[optB88-vdW//rev-vdW-DF2] reaction Hf(N(CH3)2)2N* → Hf(N(CH3)2)2* + N* on Hf/N-terminated HfN(100) (remark: this method puts whole depositions too far uphill; the program warned about an electronic state): reaction energy at infinite separation of the adsorbed species = 2.50 eV